Computed values

## PbS3Zr (Pnma)
HSE06+D3 results
net spin moment: 0.0 μ_B/atom

## MoTaW (Fmm2)
r2SCAN results
net spin moment: 0.0 μ_B/atom

## Cs2O2Pb (P-1)
r2SCAN+rVV10 results
net spin moment: 0.0 μ_B/atom

## GeLi2MgTe4 (I-42m)
HSE06 results
net spin moment: 0.0 μ_B/atom

## AlFeSi (P4mm)
r2SCAN results
net spin moment: 0.0 μ_B/atom

## GaGe5NiSc2 (Amm2)
r2SCAN results
net spin moment: 0.0 μ_B/atom

## sodium lanthanum double sulfate (P-1)
r2SCAN+rVV10 results
net spin moment: 0.0 μ_B/atom

## Ge3NbTa4 (I4/mcm)
r2SCAN results
net spin moment: 0.0 μ_B/atom

## L12 YAl3 (Pm-3m)
r2SCAN results
net spin moment: 0.0 μ_B/atom

## Cl3K2Na (P-3m1)
HSE06 results
net spin moment: 0.0 μ_B/atom

## CsCl-type LaZn
r2SCAN+rVV10 results
net spin moment: 0.0 μ_B/atom

## AsSSi (P-1)
r2SCAN+D4 results
net spin moment: 0.0 μ_B/atom

## Ag2MgSnTe4 (I-42m)
r2SCAN+rVV10 results
net spin moment: 0.0 μ_B/atom

## GeTeZr (P4/nmm)
r2SCAN+D4 results
net spin moment: 0.0 μ_B/atom

## MgS3Zn2 (Cmc2_1)
HSEsol results
net spin moment: 0.0 μ_B/atom

## CsO2Tb (P6_3/mmc)
r2SCAN+rVV10 results
remark: 4f moments left out
net spin moment: 0.0 μ_B/atom

## W2Si (I4/mcm)
r2SCAN results
net spin moment: 0.0 μ_B/atom

## LuOs2Si2 (I4/mmm)
r2SCAN results
net spin moment: 0.0 μ_B/atom

## AlK3O3 (C2/m)
HSE06 results
net spin moment: 0.0 μ_B/atom

## Nb2PdTe6 (C2/m)
r2SCAN+rVV10 results
net spin moment: 0.0 μ_B/atom

## BaCaFeN2 (C2/m)
r2SCAN results
net spin moment: 0.0 μ_B/atom

## tetragonal spinel manganese orthotitanate
r2SCAN results
net spin moment: 0.0 μ_B/atom
experiment: Mn2TiO4 (spinel, Fd-3m): saturation moment per atom = 0.0643 μB

## ordered Hg0.5Zn0.5Se (I-42d)
r2SCAN+rVV10 results
net spin moment: 0.0 μ_B/atom

## ZnGa2SiAs4 (I-4)
r2SCAN results
net spin moment: 0.0 μ_B/atom

## CaTe3Y2 (P-3m1)
r2SCAN+rVV10 results
net spin moment: 0.0 μ_B/atom

## CdNa2STe (P3m1)
r2SCAN results
net spin moment: 0.0 μ_B/atom

## strontium pyroantimonate (Imma)
r2SCAN+U results
net spin moment: 0.0 μ_B/atom

## C5In4Nb2 (R-3m)
r2SCAN results
net spin moment: 0.0 μ_B/atom

## osmium(VI) oxide (Fd-3m)
r2SCAN results
net spin moment: 0.0 μ_B/atom

## In4Mo (Im-3m)
r2SCAN+rVV10 results
net spin moment: 0.0 μ_B/atom

## InSe4Ta2 (P-6m2)
r2SCAN results
net spin moment: 0.0 μ_B/atom

## Bi5MnNd3 (P6_3/mcm)
PBEsol results
remark: 4f moments left out
net spin moment: 0.4 μ_B/atom